First-principles data

compound & space group & case & theory & ΔE$_{sub}$ [eV] \\
\hline
Mg$_{3}$HfZr$_{12}$ & P4/mmm & copper replacing magnesium (site 1 of 2), 1 in 6 & PET-MAD-S 1.6 (machine-learned potential) & -0.17 \\
SrPdAuSi$_{2}$ & I$\bar{4}$m2 & indium replacing silicon, 1 in 10 & PBEsol & 0.30 \\